r²SCAN predicts that skutterudite Ge3Ir2S3 has a per-atom electron population of the occupied S(3p) states of 4.4 and an occupied S 3p band center relative to the valence band maximum of -4.58 eV.

r²SCAN predicts that Ge2PtRhSr (I-4m2) has a per-atom electron population of the occupied Rh(4d) states of 8.5, a DOS-weighted average of E − E_F over occupied Rh 4d states of -2.95 eV, a per-atom electron population of the occupied Pt(5d) states of 9.0, a DOS-weighted average of E − E_F over occupied Pt 5d states of -4.23 eV, a per-atom electron population of the occupied Ge(4s) states of 1.5 and a DOS-weighted average of E − E_F over occupied Ge 4s states of -9.30 eV.

r²SCAN predicts that MgNi4Sn3Sr2 (P-4m2) has a per-atom electron population of the occupied Ni(3d) states of 9.0, a DOS-weighted average of E − E_F over occupied Ni 3d states of -1.57 eV, a per-atom electron population of the occupied Sn(5s) states of 1.6, a DOS-weighted average of E − E_F over occupied Sn 5s states of -7.66 eV, a per-atom electron population of the occupied Sn(5p) states of 3.4 and a DOS-weighted average of E − E_F over occupied Sn 5p states of -2.71 eV.

r²SCAN predicts that AuLaSn2 (Immm) has a per-atom electron population of the occupied Sn(5s) states of 1.5, a DOS-weighted average of E − E_F over occupied Sn 5s states of -7.76 eV, a per-atom electron population of the occupied Sn(5p) states of 2.8 and a DOS-weighted average of E − E_F over occupied Sn 5p states of -3.19 eV.

r²SCAN gives AlFeMn (P4/nmm) a per-atom electron population of the occupied Mn(3d) states of 5.6, a DOS-weighted average of E − E_F over occupied Mn 3d states of -3.27 eV, a per-atom electron population of the occupied Fe(3d) states of 6.8, a DOS-weighted average of E − E_F over occupied Fe 3d states of -2.58 eV, a per-atom electron population of the occupied Al(3p) states of 2.7 and a DOS-weighted average of E − E_F over occupied Al 3p states of -3.79 eV.

r²SCAN predicts that NiAs-type CrSb has a per-atom electron population of the occupied Cr(3d) states of 5.0, a DOS-weighted average of E − E_F over occupied Cr 3d states of -2.69 eV, a per-atom electron population of the occupied Sb(5s) states of 1.6, a DOS-weighted average of E − E_F over occupied Sb 5s states of -10.10 eV, a per-atom electron population of the occupied Sb(5p) states of 3.7 and a DOS-weighted average of E − E_F over occupied Sb 5p states of -3.47 eV.

r²SCAN gives Al2CoHf2Ir2Mn (P-4m2) a per-atom electron population of the occupied Hf(5d) states of 3.2, a DOS-weighted average of E − E_F over occupied Hf 5d states of -3.19 eV, a per-atom electron population of the occupied Mn(3d) states of 5.6, a DOS-weighted average of E − E_F over occupied Mn 3d states of -3.22 eV, a per-atom electron population of the occupied Co(3d) states of 7.8 and a DOS-weighted average of E − E_F over occupied Co 3d states of -2.28 eV.

r²SCAN predicts that AgSe2Te (I4/mmm) has a per-atom electron population of the occupied Ag(4d) states of 9.8, a DOS-weighted average of E − E_F over occupied Ag 4d states of -4.09 eV, a per-atom electron population of the occupied Te(5s) states of 1.9, a DOS-weighted average of E − E_F over occupied Te 5s states of -11.54 eV, a per-atom electron population of the occupied Te(5p) states of 3.9 and a DOS-weighted average of E − E_F over occupied Te 5p states of -3.51 eV.

r²SCAN gives IrLa3PdRhSn3 (P-6) a per-atom electron population of the occupied Sn(5p) states of 2.7 and a DOS-weighted average of E − E_F over occupied Sn 5p states of -2.55 eV.

r²SCAN predicts that Ta4V2Si3C3 (C2/c) has a per-atom electron population of the occupied C(2p) states of 3.3 and a DOS-weighted average of E − E_F over occupied C 2p states of -4.99 eV.

r²SCAN gives F6Rb2Zr (P-3m1) a per-atom electron population of the occupied Rb(4p) states of 6.0, an occupied Rb 4p band center relative to the valence band maximum of -6.25 eV, a per-atom electron population of the occupied Zr(4d) states of 1.5, an occupied Zr 4d band center relative to the valence band maximum of -1.93 eV, a per-atom electron population of the occupied F(2p) states of 5.6 and an occupied F 2p band center relative to the valence band maximum of -0.87 eV.

r²SCAN predicts that Zr4IrGa (I422) has a per-atom electron population of the occupied Ga(4p) states of 2.5 and a DOS-weighted average of E − E_F over occupied Ga 4p states of -2.45 eV.

r²SCAN gives ordered Hf0.5Ti0.5Au (P4mm) a per-atom electron population of the occupied Hf(5d) states of 3.1, a DOS-weighted average of E − E_F over occupied Hf 5d states of -2.19 eV, a per-atom electron population of the occupied Ti(3d) states of 2.9, a DOS-weighted average of E − E_F over occupied Ti 3d states of -1.51 eV, a per-atom electron population of the occupied Au(5d) states of 9.6 and a DOS-weighted average of E − E_F over occupied Au 5d states of -5.21 eV.

r²SCAN predicts that PdSnZr (Pnma) has a per-atom electron population of the occupied Sn(5p) states of 3.0 and a DOS-weighted average of E − E_F over occupied Sn 5p states of -3.01 eV.

r²SCAN gives AuPd2Sn4 (R-3m) a per-atom electron population of the occupied Sn(5p) states of 2.5 and a DOS-weighted average of E − E_F over occupied Sn 5p states of -3.44 eV.

r²SCAN gives Sr3Pd4Al7 (C2/m) a per-atom electron population of the occupied Pd(4d) states of 9.4, a DOS-weighted average of E − E_F over occupied Pd 4d states of -3.57 eV, a per-atom electron population of the occupied Al(3p) states of 2.4 and a DOS-weighted average of E − E_F over occupied Al 3p states of -2.84 eV.

r²SCAN gives BaGe2RhRu (I-4m2) a per-atom electron population of the occupied Ge(4s) states of 1.5, a DOS-weighted average of E − E_F over occupied Ge 4s states of -8.79 eV, a per-atom electron population of the occupied Ge(4p) states of 2.9 and a DOS-weighted average of E − E_F over occupied Ge 4p states of -3.00 eV.

r²SCAN gives CHf2Sn (R3m) a per-atom electron population of the occupied C(2p) states of 3.3 and a DOS-weighted average of E − E_F over occupied C 2p states of -3.87 eV.

r²SCAN predicts that AuGaSn3 (C2/c) has a per-atom electron population of the occupied Sn(5s) states of 1.6, a DOS-weighted average of E − E_F over occupied Sn 5s states of -6.89 eV, a per-atom electron population of the occupied Sn(5p) states of 2.4 and a DOS-weighted average of E − E_F over occupied Sn 5p states of -3.29 eV.

r²SCAN+rVV10 predicts that RbSTl (Pnma) has a per-atom electron population of the occupied Rb(4p) states of 6.0, an occupied Rb 4p band center relative to the valence band maximum of -11.23 eV, a per-atom electron population of the occupied Tl(6s) states of 1.7, an occupied Tl 6s band center relative to the valence band maximum of -4.74 eV, a per-atom electron population of the occupied Tl(6p) states of 1.3 and a per-atom electron population of the occupied S(3p) states of 4.9.

r²SCAN predicts that AlCaNiSi2 (I-4m2) has a per-atom electron population of the occupied Ni(3d) states of 9.0, a DOS-weighted average of E − E_F over occupied Ni 3d states of -2.13 eV, a per-atom electron population of the occupied Al(3p) states of 2.3, a DOS-weighted average of E − E_F over occupied Al 3p states of -4.85 eV, a per-atom electron population of the occupied Si(3p) states of 3.4 and a DOS-weighted average of E − E_F over occupied Si 3p states of -3.69 eV.

r²SCAN gives CuAg2Zn6 (C2/c) a per-atom electron population of the occupied Cu(3d) states of 9.8, a DOS-weighted average of E − E_F over occupied Cu 3d states of -3.26 eV, a per-atom electron population of the occupied Ag(4d) states of 9.9, a DOS-weighted average of E − E_F over occupied Ag 4d states of -5.38 eV, a per-atom electron population of the occupied Zn(3d) states of 10 and a DOS-weighted average of E − E_F over occupied Zn 3d states of -7.77 eV.

r²SCAN predicts that CF3Y3 (R-3) has a per-atom electron population of the occupied Y(4d) states of 1.6, a DOS-weighted average of E − E_F over occupied Y 4d states of -3.90 eV, a per-atom electron population of the occupied C(2p) states of 3.4, a DOS-weighted average of E − E_F over occupied C 2p states of -2.89 eV, a per-atom electron population of the occupied F(2p) states of 5.6 and a DOS-weighted average of E − E_F over occupied F 2p states of -8.69 eV.

r²SCAN gives CuMgNiSc (F-43m) a per-atom electron population of the occupied Sc(3d) states of 2.1, a DOS-weighted average of E − E_F over occupied Sc 3d states of -2.00 eV, a per-atom electron population of the occupied Ni(3d) states of 9.0, a DOS-weighted average of E − E_F over occupied Ni 3d states of -1.71 eV, a per-atom electron population of the occupied Cu(3d) states of 9.7 and a DOS-weighted average of E − E_F over occupied Cu 3d states of -3.36 eV.